| formula | space group | theory | result |
|---|---|---|---|
| TaNiGe | Pnma | r²SCAN | unscreened Drude plasma frequency ħω_p 2.92 eV; smallest eigenvalue of the unscreened plasma frequency tensor 2.65 eV; lowest plasmon energy 20.81 eV; solar absorptance αs (opaque) 48 %; T_vis of a 10 nm film 23 %; spectral width of the indefinite-permittivity range 0.00 eV |
| Mo2RhIr5 | Amm2 | r²SCAN | unscreened Drude plasma frequency ħω_p 5.18 eV; smallest eigenvalue of the unscreened plasma frequency tensor 4.97 eV; solar absorptance αs (opaque) 35 %; T_vis of a 10 nm film 9 %; spectral width of the indefinite-permittivity range 0.00 eV; interband ε2 averaged over 800–2500 nm 50 |